DFT results

When Nb3P5Ta2 (space group C2/m, No. 12) (in the unit cell of Ta2Nb3As5) is calculated with PBEsol, the theoretical energy band gap is 0.00 eV.
We ran PBEsol on AlO7ScSi2 (space group C2, No. 5) and found that its avg. NN distance at the Al site (6 neighbors) is 1.927 Å.
When Co2CrO6Pd3 (space group C2/m, No. 12) (+1.5% isotropic strain within the (001) plane) is calculated with PBEsol, the longest Cr–X distance (X = first-shell neighbor) is 1.947 Å and the lattice strain perpendicular to the (001) planes is -0.863 %.
We ran PBE+D3(BJ) on BrCu2P (space group P3m1, No. 156) (remark: doubtful: the k-mesh, or the interpolation on it, may be too coarse) and found that its DOS within ~0.4 eV of EF is 0.426 states/eV per atom.
When NbO4W (space group Cmmm, No. 65) is calculated with r²SCAN, the DOS within ~0.2 eV of EF is 0.464 states/eV per atom.
We ran PET-OMat-S (machine-learned potential) on Pb4S2SeTe (space group Cmmm, No. 65) (uniaxial strain ∥ [010]: +2%, transverse dimensions constant) and found that its strain-induced change in total energy is 3.757 meV atom⁻¹ and its longitudinal stress in uniaxial tension (+) or compression (−) is 1.930 GPa.
We ran PBEsol on rock salt yttrium antimonide (space group Fm-3m, No. 225) (in the unit cell of YBi) and found that its incompressibility is 52 GPa. When unstrained YSb (NaCl type, Fm-3m) is measured, the bulk modulus is 66 GPa.
When Co2NiRuSi8 (space group C2/m, No. 12) is calculated with PBEsol (remark: doubtful: the average over energy may be far from the value at the Fermi level itself, and can even change the other way), the DOS within ~0.4 eV of EF is 0.371 states/eV per atom.